* orthorhombic PdSn: HSE06 ΔHf -0.67 eV/atom
* ordered Ta₀.₅Nb₀.₅S₂ (R3m, No. 160), 2/2 superlattice: r2SCAN+D3(BJ) calculated energy band gap 0.00 eV
* Li2MnBr2Cl2 (Cmmm), 1 + 1 superlattice: r2SCAN K0 24 GPa
* NiGe (P6/mmm): optB86b-vdW (remark: doubtful: it includes the strain energy of another functional's geometry) ΔHf -0.22 eV/atom
* Mg₂CoRhGa₃ (Cm, No. 8), 1/1 superlattice: MS-PBEl calculated energy band gap 0.00 eV
* Cu3FeSe4 (P-43m): SevenNet-l3i5 (machine-learned potential) mean atomic volume 22.2 Å^3/atom
* Sr2AlInSn3 (Cm), 1 + 1 superlattice: SevenNet-l3i5 (machine-learned potential) mean atomic volume 30.8 Å^3/atom
* Fe₂NiGa (F4̄3m, No. 216): PET-OMat-S (machine-learned potential) isotropic aggregate VP 5.606 km s⁻¹, vt (polycrystal) 2.972 km s⁻¹, Debye temperature from elastic constants 433.7 K
* NbMoAs2 (Imm2), 1 + 1 superlattice: HSE06 mean atomic volume 16.5 Å^3/atom
* rocksalt lead monoselenide: r2SCAN ΔHf -0.68 eV/atom; vs experiment: formation enthalpy -99.997 kJ/mol, or -0.5182 eV/atom
* Ba₂CPNI₂ (Cm, No. 8): evGW0@r2SCAN calculated energy band gap 4.56 eV
* Al2SbAs (P-421m), 2 + 2 superlattice: PBEsol E_onset (α = 10 μm⁻¹) 2.228 eV, reflectance at 589 nm 38.43 %, 589 nm refractive index 4.252, imaginary refractive index (589 nm) 0.200, 193 nm refractive index 0.986, imaginary refractive index (193 nm) 2.423
* Ga2Te3 (I41md): TPSS hole conductivity effective mass (directional harmonic mean) 0.337 m₀, median photon energy of the optical transitions 4.122 eV; vs experiment: Ga2Te3 (α, cubic, F-43m): hole mass 0.23 m_e
* Sr3MgSe2S2 (P4mm), 2 + 2 superlattice: WC calculated energy band gap 2.05 eV
* Ti₂AgAu (P2/m, No. 10), 2/2 superlattice: HSE06 mean density of states in a window of roughly ±0.4 eV centred on EF 0.540 states/eV per atom, DOS spin polarization near EF -3.10 %, largest atomic spin magnetic moment 1.233 μB
* BaSrCaSnO (Pmm2), 2 + 2 superlattice: PBEsol mean atomic volume 26.8 Å^3/atom
* MoWPt₄Pd₄ (P2₁/m, No. 11), 2/2 superlattice: r2SCAN calculated energy band gap 0.00 eV
* Zn₄TeSSe₂ (I4̄, No. 82), 1/1 superlattice: PBEsol ΔHf -0.62 eV/atom
* ordered TaAs₀.₅P₀.₅ (Pmm2, No. 25), 4/4 superlattice: HSE06 calculated energy band gap 0.00 eV
* Zr₂Rh (I4/mmm, No. 139): r2SCAN mean density of states in a window of roughly ±0.4 eV centred on EF 0.756 states/eV per atom
* B2 NiGa (Pm3̄m, No. 221): HSE06 calculated energy band gap 0.00 eV
* TaVCo2Ni2Si6 (Pm), 1 + 1 superlattice: SevenNet-l3i5 (machine-learned potential) ΔHf -0.42 eV/atom
* Y₁₀CP (R3̄m, No. 166), 2/2 superlattice: PBEsol ΔHf -0.30 eV/atom
* ZrVTe₄ (P3̄m1, No. 164), 2/2 superlattice: rev-vdW-DF2 mean density of states in a window of roughly ±0.4 eV centred on EF 0.637 states/eV per atom, DOS spin polarization near EF 47.79 %, largest atomic spin magnetic moment 1.367 μB
* V₂Cu₂AlIn (P4/nmm, No. 129), 2/2 superlattice: optB88-vdW (remark: doubtful: it includes the strain energy of another functional's geometry) ΔHf -0.04 eV/atom
* Ba₂Mg₂BiSbH₂ (P2₁/m, No. 11), 2/2 superlattice: PET-OMat-S (machine-learned potential) mean atomic volume 26.5 Å^3/atom
* Co₂CuPtNi₂Si₆ (Pm, No. 6), 1/1 superlattice: MS2 (remark: doubtful: it includes the strain energy of another functional's geometry) ΔHf -0.16 eV/atom
* BaSrGaNbO₆ (F4̄3m, No. 216), 1/1 superlattice: HSE06 hole conductivity effective mass (directional harmonic mean) 1.217 m₀
* TaMoRu₂Si₂ (Pmm2, No. 25), 2/2 superlattice: PBEsol mean density of states in a window of roughly ±0.4 eV centred on EF 0.492 states/eV per atom
* CuHg₂BSe₂S₂ (P4̄, No. 81), 2/2 superlattice: r2SCAN calculated energy band gap 0.23 eV
* In₂Cu₅Ir₅ (P2/c, No. 13), 2/2 superlattice: r2SCAN ΔHf 0.23 eV/atom
* HfFeIr₂Co₂AlGa (Pm, No. 6), 2/2 superlattice: PBEsol ΔHf -0.49 eV/atom